Simulation summary

N on an O site at the (011) twin boundary of monoclinic HfO2, charge state q = -1, one solute per 1.13 nm² of boundary by DFT-r2SCAN (remark: not checked against measurements; no finite-size charge correction; the two grains differ in potential) → energy change on moving the solute from a substitutional site in bulk HfO2 to the most stable segregation site -0.53 eV
Ir in place of one Co atom 4.1 Å below the Al/Co-terminated CoAl(110) surface by BEEF-vdW on rescaled rev-vdW-DF2 geometries (remark: the same calculation in rev-vdW-DF2 missed its lab check on pure metals) → formation energy of substitutional Ir on the Co site, referenced to solid Ir and ferromagnetic solid Co -0.61 eV